Computed values

SnGeO₄(100) surface (space group Pmn2₁, No. 31), 4.6 Å thick layer / PBEsol / EA: 6.61 eV
MnSnO₃ (space group R32, No. 155) / PBEsol (remark: not the ground state) / max. atomic spin moment ms: 4.399 μB